Computed values

At the r2SCAN+rVV10 level, CsNiUSe₃ (Cmcm, orthorhombic) shows a DOS at EF with SOC of 0.37 per eV per atom. At the DFT (r2SCAN) level, Ba₅Ag₂Au₅ (C2/m, monoclinic) shows a DOS at EF with SOC of 0.48 per eV per atom. At the DFT (r2SCAN) level, Ni8Au (I4/mmm) shows a DOS at EF with SOC of 1.28 per eV per atom. At the DFT (r2SCAN) level, Pd₃Pt₇Cu₂ (P2/m, monoclinic) shows a DOS at EF with SOC of 1.29 per eV per atom.